First-principles data

- InGaAl2P4 (P-4m2): PET-OMAD-S (machine-learned potential) K0 77 GPa